First-principles data

Crystal	Space group	Theory	E_f [eV per atom]
CaMgGe	P-62m	r²SCAN	-0.65
LiTl2SnI5	Cmc21	r²SCAN+rVV10	-0.81
V6PtSn	Pm-3	r²SCAN	-0.27
Na2ThUN4	P2/m	r²SCAN	-1.24